First-principles data

Within r²SCAN, the (11-1) surface of LaSc3(BO3)4 in C2/c (ending in 3 O over ScO) is found to have a surface energy per unit area of 0.89 J/m².